{"formula": "GeTe", "sg": "R3̄m", "case": "ultrathin sheet, 4 ML", "xc": "LDA", "remark": "doubtful", "work function [eV]": 4.4, "measured": "GeTe (R3m): work function = 4.8 eV (2e+20 carriers per cm³, p-type, from Al-Al2O3-GeTe junction, tunnelling)"}
{"formula": "Au3Ag4", "sg": "C2/m", "case": "(100) surface, 12.3 Å film", "xc": "r²SCAN+rVV10", "work function [eV]": 4.9}
{"formula": "(112̄0)-oriented BaSr₂Cu surface", "sg": "R3̄m", "case": "10.9 Å thick film", "xc": "r²SCAN", "work function [eV]": 2.5}
{"formula": "Mg₃La₃PdIn₂", "case": "(101̄0)-oriented slab, around 13 Å in thickness, indices relative to the ordered structure's axes, outermost In exchanged for Sn", "xc": "MGGAC", "work function [eV]": 3.0}
{"formula": "(100)-oriented YB₂C surface", "sg": "Pbam", "case": "13.4 Å thick film", "xc": "r²SCAN+D3(BJ)", "work function [eV]": 3.0}
{"formula": "(100)-oriented BaRh₂GeP surface", "sg": "I4mm", "case": "4.0 Å thick film", "xc": "vdW-DF3-opt1", "work function [eV]": 4.3}
{"formula": "Hf₄Se", "case": "(100)-oriented slab, about 8 Å thick, with tin in place of the outermost hafnium", "xc": "N12", "work function [eV]": 4.1}
{"formula": "Ta5Ru6Ni", "sg": "Immm", "case": "(001) surface, 19.1 Å film", "xc": "BEEF-vdW", "work function [eV]": 4.9}
{"formula": "WInO4", "sg": "Cmmm", "case": "(010) surface, 14.1 Å film", "xc": "HSEsol", "work function [eV]": 4.4}
{"formula": "Y₂NiZn", "case": "(110)-oriented slab, around 10 Å in thickness", "xc": "HSE12", "work function [eV]": 3.2}
{"formula": "ReFeP", "case": "(010)-oriented slab, about 8 Å thick, with chromium in place of the outermost iron", "xc": "HSE", "remark": "doubtful", "work function [eV]": 4.3}
{"formula": "(100)-oriented Sc₂MoGa₅ surface", "sg": "I4mm", "case": "15.3 Å thick film", "xc": "SG4", "work function [eV]": 4.3}
{"formula": "(001)-oriented MnP-type RhSb surface", "case": "15.8 Å thick film", "xc": "r²SCAN", "work function [eV]": 4.7}
{"formula": "(110)-oriented Hf₃ZrFe₄ surface", "sg": "P4/mmm", "case": "8.8 Å thick film", "xc": "r²SCAN", "work function [eV]": 4.5}
{"formula": "Mg₃Sc₃Pd₂Au", "case": "(101̄0)-oriented slab, around 12 Å in thickness, indices relative to the ordered structure's axes, outermost Mg exchanged for Cd", "xc": "r²SCAN", "work function [eV]": 3.7}
{"formula": "Fe3Ir8", "sg": "C2/m", "case": "(100) surface, 12.2 Å film", "xc": "HISS", "remark": "doubtful", "work function [eV]": 4.8}